DFT (r2SCAN) predicts that Al5Ru6Nb [Immm] has a R(450 nm) of 46 %, a R(550 nm) of 38 %, a R(633 nm) of 36 % and a R(650 nm) of 36 %.
DFT (r2SCAN) predicts that PdRhTi2 [P4/mmm] has a R(450 nm) of 48 %, a R(550 nm) of 50 %, a R(633 nm) of 55 % and a R(650 nm) of 56 %.
DFT (r2SCAN) gives Sr2Mg3Cu2 [C2/m] a R(450 nm) of 64 %, a R(550 nm) of 70 %, a R(633 nm) of 70 % and a R(650 nm) of 70 %.
DFT (r2SCAN) gives Pt2LuSi [Pnma] a R(450 nm) of 47 %, a R(550 nm) of 48 %, a R(633 nm) of 50 % and a R(650 nm) of 49 %.
DFT (r2SCAN) predicts that Nb2TaCa3N6 [C2/m] has a R(450 nm) of 33 %, a R(550 nm) of 29 %, a R(633 nm) of 17 % and a R(650 nm) of 18 %.
DFT (r2SCAN) gives CuRh3Y2 [R-3m] a R(450 nm) of 58 %, a R(550 nm) of 57 %, a R(633 nm) of 56 % and a R(650 nm) of 57 %.
DFT (r2SCAN) predicts that V4Zr2Si3C3 [C2/c] has a R(450 nm) of 46 %, a R(550 nm) of 48 %, a R(633 nm) of 52 % and a R(650 nm) of 53 %.
DFT (r2SCAN) gives Zn2AuMg [Cmcm] a R(450 nm) of 77 %, a R(550 nm) of 79 %, a R(633 nm) of 77 % and a R(650 nm) of 78 %.
DFT (r2SCAN) predicts that TiCoIn [Cmcm] has a R(450 nm) of 61 %, a R(550 nm) of 60 %, a R(633 nm) of 58 % and a R(650 nm) of 57 %.
DFT (r2SCAN) gives NbNi4Al [C2/m] a R(450 nm) of 55 %, a R(550 nm) of 48 %, a R(633 nm) of 47 % and a R(650 nm) of 46 %.
DFT (r2SCAN) gives Sn2PtZr6 [P-62m] a R(450 nm) of 47 %, a R(550 nm) of 50 %, a R(633 nm) of 53 % and a R(650 nm) of 54 %.
DFT (r2SCAN) predicts that Ti3PtC [Cmcm] has a R(450 nm) of 43 %, a R(550 nm) of 52 %, a R(633 nm) of 56 % and a R(650 nm) of 55 %.
DFT (r2SCAN) gives Co21B6Sb2 [Fm-3m] a R(450 nm) of 51 %, a R(550 nm) of 54 %, a R(633 nm) of 56 % and a R(650 nm) of 57 %.
DFT (r2SCAN) gives Au5Ni2La4 [P2/m] a R(450 nm) of 49 %, a R(550 nm) of 50 %, a R(633 nm) of 51 % and a R(650 nm) of 52 %.
DFT (r2SCAN) predicts that WYGe3 [P6_3/mmc] has a R(450 nm) of 54 %, a R(550 nm) of 50 %, a R(633 nm) of 46 % and a R(650 nm) of 46 %.
r2SCAN+rVV10 gives IrIn6Bi2 [Amm2] a R(450 nm) of 66 %, a R(550 nm) of 68 %, a R(633 nm) of 69 % and a R(650 nm) of 69 %.
r2SCAN+rVV10 predicts that La6Ge2SiTe3 [C2/m] has a R(450 nm) of 36 %, a R(550 nm) of 33 %, a R(633 nm) of 29 % and a R(650 nm) of 31 %.
DFT (r2SCAN) predicts that In5Au [C2/m] has a R(450 nm) of 84 %, a R(550 nm) of 85 %, a R(633 nm) of 84 % and a R(650 nm) of 84 %.
DFT (r2SCAN) predicts that Fe2Rh [P4/mmm] has a R(450 nm) of 60 %, a R(550 nm) of 58 %, a R(633 nm) of 54 % and a R(650 nm) of 53 %.
DFT (r2SCAN) gives AlZn2Ca [Cmcm] a R(450 nm) of 65 %, a R(550 nm) of 59 %, a R(633 nm) of 66 % and a R(650 nm) of 67 %.
DFT (r2SCAN) gives In2Zr5C3 [R-3m] a R(450 nm) of 46 %, a R(550 nm) of 50 %, a R(633 nm) of 49 % and a R(650 nm) of 49 %.
DFT (r2SCAN) gives Au6Ag [R-3] a R(450 nm) of 51 %, a R(550 nm) of 74 %, a R(633 nm) of 86 % and a R(650 nm) of 88 %.
DFT (r2SCAN) gives Na2Sc2Bi2O [I4/mmm] a R(450 nm) of 36 %, a R(550 nm) of 31 %, a R(633 nm) of 29 % and a R(650 nm) of 31 %.
DFT (r2SCAN) gives ZnBi3Ba4O12 [Im-3m] a R(450 nm) of 16 %, a R(550 nm) of 19 %, a R(633 nm) of 15 % and a R(650 nm) of 14 %.
DFT (r2SCAN) predicts that In2Pt9Zr [P4/mmm] has a R(450 nm) of 63 %, a R(550 nm) of 62 %, a R(633 nm) of 63 % and a R(650 nm) of 62 %.
DFT (r2SCAN) gives Pd5RhSc4 [C2/m] a R(450 nm) of 44 %, a R(550 nm) of 48 %, a R(633 nm) of 51 % and a R(650 nm) of 52 %.
DFT (r2SCAN) predicts that Pd9Sc2Sr [R-3m] has a R(450 nm) of 53 %, a R(550 nm) of 56 %, a R(633 nm) of 60 % and a R(650 nm) of 61 %.
DFT (r2SCAN) predicts that InAuHf4C2 [P-6m2] has a R(450 nm) of 40 %, a R(550 nm) of 47 %, a R(633 nm) of 47 % and a R(650 nm) of 47 %.
DFT (r2SCAN) predicts that Hf2ScYN4 [Imma] has a R(450 nm) of 3 %, a R(550 nm) of 75 %, a R(633 nm) of 89 % and a R(650 nm) of 90 %.
DFT (r2SCAN) predicts that Zn2Au4MgCa [R-3m] has a R(450 nm) of 61 %, a R(550 nm) of 76 %, a R(633 nm) of 83 % and a R(650 nm) of 83 %.
DFT (r2SCAN) gives SnAlBa [Pnma] a R(450 nm) of 47 %, a R(550 nm) of 45 %, a R(633 nm) of 43 % and a R(650 nm) of 43 %.
DFT (r2SCAN) predicts that AuMnTi2 [P4/mmm] has a R(450 nm) of 45 %, a R(550 nm) of 51 %, a R(633 nm) of 53 % and a R(650 nm) of 55 %.